Calculated properties

hafnia (Pca2₁), H-Zr pair (Hᵢ–Zr_{Hf}), charge +1, C1 symmetry
functional: r2SCAN
bond length r(H–O) in the defect centre: 0.974 Å
d(H···O) from the defect H to the closest acceptor it faces: 1.975 Å
net integrated spin magnetization: 0 μB

α-tin monoxide, H-F pair (Hᵢ–F_{O}), charge +2, C1 symmetry
functional: RPBE at r2SCAN's lattice
bond length r(H–O) at the defect centre (72-site cell, one-point Brillouin-zone sampling): 0.991 Å
length of the shortest F–Sn bond at the defect center in a supercell of 72 lattice sites with single-k-point sampling: 2.288 Å